dissociation of adsorbed SiH3Cl into adsorbed SiH3 and adsorbed Cl on the Si-terminated (111) surface of CoSi2 precovered with 3.4 ethylcyclopentadienyl (EtCp) per nm², cell cross-section 1.49 nm^2
functional: rev-vdW-DF2
remark: this method missed its lab check on clean surfaces' barriers; the layer rearranges into a lower form than its reference; the surface itself rearranges; the layer has a lower arrangement that the search missed; no saddle, and the path may rise further
peak energy of the proposed pathway relative to the adsorbed products at infinite separation: 2.38 eV

SiH4* → SiH3* + H* on the Ni-terminated (100) surface of δ-Ni2Si (b < a < c setting) with 5.7 CO/nm² preadsorbed, cell cross-section 1.05 nm^2
functional: rev-vdW-DF2
remark: this method missed its lab check on clean surfaces' barriers; the layer rearranges into a higher form than its reference, and a lower one may exist; no saddle was found on the path
peak energy of the proposed pathway relative to the adsorbed products at infinite separation: 0.02 eV
apparent barrier along the proposed path, referenced to the gas-phase reactant: -1.27 eV
change in energy of the proposed path's highest point on going from the clean to the covered surface, both measured from the gas: 0.33 eV

surface reaction SiH2I2_ad → SiH2I_ad + I_ad on Si-terminated NbSi2(10-12) in the presence of 16.9 coadsorbed Nb per nm², cell cross-section 1.53 nm^2
functional: optB88-vdW//rev-vdW-DF2
remark: the same calculation in rev-vdW-DF2 missed its lab check on clean surfaces' barriers; the surface itself rearranges; the layer rearranges into a lower form than its reference; an adsorbed state may be short-lived; the layer has a lower arrangement that the search missed; the layer is metastable; no saddle, as the path falls straight to the products; a reactant or product has no intact minimum; further bonds break past the saddle
peak energy of the proposed pathway relative to the adsorbed products at infinite separation: 3.42 eV

elementary step O3* → O2* + O* on O-covered Ir(211) with 9.1 preadsorbed O atoms per nm², cell cross-section 1.09 nm^2
functional: RPBE//rev-vdW-DF2
remark: the layer rearranges into a higher form than its reference, and a lower one may exist; the layer has a lower arrangement that the search missed; the search may have missed a lower arrangement of the layer; no saddle, as the path falls straight to the products
peak energy of the proposed pathway relative to the adsorbed products at infinite separation: 2.33 eV